As2Se3 [C2/m], Ga substituting for As (3-fold site), 1 in 12 | HSE06 (remark: doubtful: it includes the strain energy of another functional's geometry) | energy of substitution: -0.9 eV
titanium nickel arsenide (Ti$_{2}$NiAs) [#11], (0 1 0) facet, film 7.1 angstroms in thickness | SG4 | mean density of states in a window of roughly ±0.2 eV centred on E$_{F}$: 1.120 states/eV per atom
cadmium mercury zinc telluride (CdHg$_{2}$ZnTe$_{4}$) [#111], Ga substitutional on Zn, 1 out of 4 | r2SCAN+SOC (remark: doubtful: it includes the strain energy of another functional's geometry) | energy of substitution: 0.8 eV
Th-Zn compound ThZn$_{4}$ [#139], (1 0 0) facet, film 8.4 angstroms in thickness | HSEsol (remark: doubtful: it includes the strain energy of another functional's geometry) | γ$_{surf}$: 1.6 J/m^2